Calculated properties

a single Fe adatom on Ru(0001), with a full layer of H in fcc hollows
functional: r2SCAN+rVV10
d_min(adatom–H) at the lowest-energy adsorption site: 1.81 Å
zad − z_top(clean) at the lowest-energy site: 0.81 Å
net atomic charge from Bader analysis at the most stable site: 0.70 e
unsigned Hirshfeld spin moment of the adatom in its ground-state adsorption site: 3.30 μ_B

isolated W adatom on H-terminated Si(100)-(2×1) (one H per dimer atom)
functional: r2SCAN+rVV10
remark: the adatom is metastable, as it's lower once it enters or rearranges the surface; it lies within the top layers, so is no ordinary adatom; it has partly or wholly broken a bond of the surface
d_min(adatom–H) at the lowest-energy adsorption site: 1.72 Å
zad − z_top(clean) at the lowest-energy site: -1.34 Å
unsigned Hirshfeld spin moment of the adatom in its ground-state adsorption site: 0.00 μ_B